Computed values

Substitutional Li on the Hf site in monoclinic hafnium dioxide (charge -2, spin 1/2, about C1 symmetry, nucleus: Hf with 7 O at 2.03 to 2.22 Å, 2.14 Å from the atom with the most spin) was studied in r2SCAN on HSE06 geometries (remark: this charge is never the stable one; the isotropic part lacks core polarization), where its isotropic component of the ¹⁷⁷Hf hyperfine tensor equals -21.7 MHz and its axial hyperfine constant b of hafnium-177 with A∥ = a + 2b equals -0.84 MHz.